Simulation summary

* V5Pd (C2/m, monoclinic): PBEsol formation energy -0.1 eV/atom
* Mo3PtSe3STe4 (Cm, monoclinic): r2SCAN formation energy -0.5 eV/atom